Computed values

compound, symmetry, method, remark, result
MgZrPd2, "P4/mmm, tetragonal", PET-OMAD-S (machine-learned potential), -, Hill-averaged shear modulus GH 23.82 GPa; Young's modulus (Voigt–Reuss–Hill average) 65.53 GPa; C11 88.71 GPa; C12 81.67 GPa; C13 86.04 GPa; C33 132.4 GPa
Co2PdPt, P-1, EAM (force field), -, Hill-averaged shear modulus GH 51.10 GPa; Young's modulus (Voigt–Reuss–Hill average) 142.3 GPa; max. Γ phonon freq. (computed cell) 306.7 cm⁻¹; Poisson's ratio (Voigt–Reuss–Hill average) 0.392; longitudinal sound speed in the polycrystalline material 4.599 km/s; S-wave velocity of the polycrystalline material 1.939 km/s
CoRh2Se2S2, Imma, SevenNet-0 (machine-learned potential), -, Hill-averaged shear modulus GH 21.66 GPa; Young's modulus (Voigt–Reuss–Hill average) 60.35 GPa; max. Γ phonon freq. (computed cell) 319.1 cm⁻¹; Poisson's ratio (Voigt–Reuss–Hill average) 0.393; longitudinal sound speed in the polycrystalline material 4.338 km/s; S-wave velocity of the polycrystalline material 1.821 km/s
SnPbTi2O6, "I4mm, tetragonal", DFT (PBEsol), -, "Hill-averaged shear modulus GH 39.95 GPa; Young's modulus (Voigt–Reuss–Hill average) 101.3 GPa; energy of mixing ΔE_mix (reference states: PbTiO3 and SnTiO3, both in space group P4mm) -1.182 meV atom⁻¹; Poisson's ratio (Voigt–Reuss–Hill average) 0.268; longitudinal sound speed in the polycrystalline material 4.355 km/s; S-wave velocity of the polycrystalline material 2.452 km/s"
SrO3, "Aea2, orthorhombic", SevenNet-0 (machine-learned potential), doubtful: it relaxed to a cell whose proportions differ from the given one's by over 8%, Hill-averaged shear modulus GH 15.65 GPa; Young's modulus (Voigt–Reuss–Hill average) 43.23 GPa; max. Γ phonon freq. (computed cell) 807.5 cm⁻¹; Poisson's ratio (Voigt–Reuss–Hill average) 0.381; longitudinal sound speed in the polycrystalline material 4.635 km/s; S-wave velocity of the polycrystalline material 2.029 km/s
SnSeO5, "C2/c, monoclinic", DFT (PBEsol), -, Hill-averaged shear modulus GH 26.72 GPa; Young's modulus (Voigt–Reuss–Hill average) 68.98 GPa; max. Γ phonon freq. (computed cell) 878.3 cm⁻¹; Poisson's ratio (Voigt–Reuss–Hill average) 0.291; longitudinal sound speed in the polycrystalline material 4.453 km/s; S-wave velocity of the polycrystalline material 2.419 km/s
RbLiCdSe2, I-4m2, DFT (PBEsol), -, Hill-averaged shear modulus GH 13.24 GPa; Young's modulus (Voigt–Reuss–Hill average) 33.63 GPa; C11 57.31 GPa; C12 9.03 GPa; C13 12.75 GPa; C33 38.09 GPa
Ca2AlNbO6, "P2_1/c, monoclinic", DFT (PBEsol), -, Hill-averaged shear modulus GH 105.9 GPa; Young's modulus (Voigt–Reuss–Hill average) 266.2 GPa; Poisson's ratio (Voigt–Reuss–Hill average) 0.257; longitudinal sound speed in the polycrystalline material 8.504 km/s; S-wave velocity of the polycrystalline material 4.863 km/s